Calculations on ThGa [Cmcm, No. 63] with DFT-PBEsol yield a density of states within about 0.2 eV of the Fermi level of 0.880 states/eV per atom, a mean Fermi velocity of 3.832 10⁵ m/s, a shear modulus (Hill average) of 44.30 GPa, a Young's modulus (Hill average) of 113.2 GPa, a Poisson's ratio (Hill average) of 0.277 and a longitudinal speed of sound in a polycrystal of 3.767 km/s.

Calculations on Ni2Pt [Immm, No. 71] (constrained to the Ru2Pt lattice) with DFT-PBE yield a density of states within about 0.2 eV of the Fermi level of 1.724 states/eV per atom, a mean Fermi velocity of 2.470 10⁵ m/s, a spin polarisation near the Fermi level of -77.73 % and a largest spin moment on one atom of 0.782 μB.

With optB88-vdW, we obtain for IrCu2Al [R3m] a density of states within about 0.2 eV of the Fermi level of 0.456 states/eV per atom.

Calculations on BaMnSn2 [I4/mmm] with DFT-PBE yield a density of states within about 0.2 eV of the Fermi level of 0.816 states/eV per atom and a largest spin moment on one atom of 3.474 μB.

With rSCAN, we obtain for TiMoIrAg [Pmm2] a density of states within about 0.2 eV of the Fermi level of 0.876 states/eV per atom and a mean Fermi velocity of 2.985 10⁵ m/s.

Calculations on PbMnPAs [P3m1] with DFT (LDA) yield a density of states within about 0.2 eV of the Fermi level of 0.754 states/eV per atom and a mean Fermi velocity of 3.760 10⁵ m/s.

With optB88-vdW, we obtain for Mo2CoNiSi2 [R-3m] a density of states within about 0.2 eV of the Fermi level of 0.645 states/eV per atom.

Calculations on CaCuOSe [Pmmm] with SCAN (remark: doubtful) yield a density of states within about 0.2 eV of the Fermi level of 0.227 states/eV per atom.

With DFT (LDA), we obtain for a sheet of HfNbS4 (-2% biaxial strain in its plane) a density of states within about 0.2 eV of the Fermi level of 0.350 states/eV per atom.

With DFT-PBEsol, we obtain for VNbSi4 [C2/m, No. 12] (remark: doubtful: the average over energy may be far from the value at the Fermi level itself, and can even change the other way) a density of states within about 0.2 eV of the Fermi level of 0.355 states/eV per atom.

Calculations on Ba3C [P6_3/mcm, No. 193] ((0001) plane strained biaxially by +1%) with PBE+D3(BJ) yield a density of states within about 0.2 eV of the Fermi level of 0.940 states/eV per atom.

With SCAN, we obtain for Fe6SnAs [P-6m2, No. 187] a density of states within about 0.2 eV of the Fermi level of 0.550 states/eV per atom, a spin polarisation near the Fermi level of -29.89 % and a largest spin moment on one atom of 2.705 μB.

Calculations on GaBAsSb [Pmm2] (+3% uniaxial strain along [100], other dimensions held) with DFT-PBE (remark: doubtful) yield a density of states within about 0.2 eV of the Fermi level of 0.054 states/eV per atom.

With DFT (LDA), we obtain for ordered Zr0.5Ti0.5 [Pm-3m, No. 221] a density of states within about 0.2 eV of the Fermi level of 2.165 states/eV per atom and a mean Fermi velocity of 3.074 10⁵ m/s.

Calculations on VTaO4 [Cmmm] (+1% biaxial strain in the (100) plane) with PW91 yield a density of states within about 0.2 eV of the Fermi level of 0.557 states/eV per atom, a spin polarisation near the Fermi level of 97.22 % and a largest spin moment on one atom of 1.723 μB.

With DFT (LDA), we obtain for Ag2ClI [Amm2] (remark: doubtful) a density of states within about 0.2 eV of the Fermi level of 0.045 states/eV per atom.

Calculations on SnGePb4 [P3m1] (at 0.5 GPa) with DFT-PBE yield a density of states within about 0.2 eV of the Fermi level of 0.213 states/eV per atom.

With DFT-PBE, we obtain for PbSi3C2Ge2 [P3m1] (on the lattice of HfSi3C2Ge2) a density of states within about 0.2 eV of the Fermi level of 0.190 states/eV per atom.

With DFT-PBEsol, we obtain for orthorhombic palladium monogermanide ((010) in-plane biaxial strain of +2%, no out-of-plane cell relaxation) a density of states within about 0.2 eV of the Fermi level of 0.312 states/eV per atom, an energy relative to the unstrained cell of 11.09 meV/atom and a mean in-plane stress, positive in tension of 5.430 GPa.

Calculations on A15 Nb3Ga [Pm-3n, No. 223] with DFT-PBEsol yield a density of states within about 0.2 eV of the Fermi level of 1.497 states/eV per atom.

With DFT (LDA), we obtain for ReSSe [P-3m1, No. 164] ((0001) plane strained biaxially by +2%) a density of states within about 0.2 eV of the Fermi level of 0.692 states/eV per atom.

Calculations on Ta2Nb2WGe5 [R-3m, No. 166] with DFT-PBEsol yield a density of states within about 0.2 eV of the Fermi level of 0.722 states/eV per atom.

Calculations on Zr3Nb2N5 [R-3m, No. 166] (P = 3 GPa) with DFT (LDA) yield a density of states within about 0.2 eV of the Fermi level of 0.347 states/eV per atom.

With DFT (LDA), we obtain for Ti2TaCu3 [P3m1] (at 15 GPa) a density of states within about 0.2 eV of the Fermi level of 0.938 states/eV per atom.